non-crystalline InGaZnO4 formed by cooling at 3 kelvin per picosecond, Zn atom (bonded to 5 O; to 4 O without the defect; 2.47 Å from the defect) at interstitial H (charge -1; as a hydroxyl; nearest metals Ga at 2.4 Å, Ga at 2.4 Å, Zn at 2.5 Å, In at 3.1 Å and In at 3.2 Å) / LAK on r2SCAN geometries (remark: such values missed their lab check; a learned potential made the glass; metals trap two of the electrons, and in HSE06 such forms are almost never as stable as charge +1; includes a lasting rearrangement of the glass) / zinc-67 quadrupolar coupling C_Q 15.6 MHz